Computed values

compound; symmetry; system; theory; remark; highest zone-center phonon [cm-1]
Al3In2P5; I-4m2, tetragonal; pressurized to 3 GPa; GFN1-xTB (tight binding); without LO-TO splitting; 407
Cs2Na2STe; P4mm; -; PET-OMat-S (machine-learned potential); without LO-TO splitting; 185
As4GaNSb4; I-4, tetragonal; fixed In4GaNAs4 cell; r²SCAN; without LO-TO splitting; 356
Cu3O; P-31m; -; r²SCAN; without LO-TO splitting; 437
BaSn2; P-3m1, trigonal; -; GAM; without LO-TO splitting; 134
AlN2Sc; P4/mmm, tetragonal; -0.8% biaxial strain parallel to (001); r²SCAN; without LO-TO splitting; 649
Ge5C3; R3m; -; MACE-MPA-0 (machine-learned potential); without LO-TO splitting; 588
Rb2Ag2SeTe; P-6m2; -; MACE-MPA-0 (machine-learned potential); without LO-TO splitting; 155
BiCrO3; R3c, rhombohedral; -; GGA-PBEsol; without LO-TO splitting; 666
Ga2Al2N3As; P3m1; +3% biaxial strain in the (0001) plane; PET-MAD-S 1.6 (machine-learned potential); without LO-TO splitting; 720
Nb2VAu9; P-3m1; -; MACE-MPA-0 (machine-learned potential); without LO-TO splitting; 144
BiInO4; P2/c, monoclinic; +3% biaxial strain parallel to (001); SOGGA11; without LO-TO splitting; 598
AsGa4N3; P3m1, trigonal; -; GFN1-xTB (tight binding); without LO-TO splitting; 460
AuCd5; P-62m; -; GGA-PBEsol; without LO-TO splitting; 155
CsCuSe; Cmcm; +2.4% uniaxial strain along [100], other dimensions held; PBE0+SOC; without LO-TO splitting; 325
Be3HgTe4; P-43m, cubic; -1.5% biaxial strain parallel to (110); r²SCAN; without LO-TO splitting; 483
LaCu2GaGe; I4mm; -; GGA-PBEsol; without LO-TO splitting; 217
RbCl2F; P4/mmm; -0.5% uniaxial strain along [100]; BEEF-vdW; without LO-TO splitting; 423
Al2Cl4HgPb; C2/m, monoclinic; -; GGA-PBEsol; without LO-TO splitting; 419
F6GaV; R-3, rhombohedral; fixed NiGaF6 cell; CHGNet 0.3.0 (machine-learned potential); without LO-TO splitting; 547
Na2SrPbBr6; R3; on the lattice of Na2SrPbCl6; GGA-PBEsol; without LO-TO splitting; 228
cubic S2Ti; -; -1.5% biaxial strain parallel to (110); PET-MAD-S 1.6+D3(BJ) (machine-learned potential); without LO-TO splitting; 409
Pb2Se3TeZn2; R3m, rhombohedral; -; r²SCAN; without LO-TO splitting; 202
Bi2Fe; I4/mcm, tetragonal; -; HISS; "doubtful; without LO-TO splitting"; 135
NbTa4W; C2/m, monoclinic; -; r²SCAN; without LO-TO splitting; 210
AlHfIrMg; F-43m, cubic; fixed MgHfIrGa cell; GGA-PBEsol; without LO-TO splitting; 331
Pt2RhSn; P4/mmm, tetragonal; -; GGA-PBEsol; without LO-TO splitting; 203
Ba2HN2; C2/c, monoclinic; -2% biaxial strain parallel to (001); GGA-PBEsol; without LO-TO splitting; 1340
AlBe4Ir; F-43m, cubic; -; GGA-PBEsol; without LO-TO splitting; 804
Cu2ZnGeS3Te; Cm; +1.5% shear strain between [001] and [010]; SevenNet-l3i5+D3(BJ) (machine-learned potential); without LO-TO splitting; 338
CuRhTa2; P4/mmm, tetragonal; -; PET-OMat-S (machine-learned potential); without LO-TO splitting; 194
AgHfPd2; I4/mmm, tetragonal; fixed HfPd2Cu cell; r²SCAN; without LO-TO splitting; 211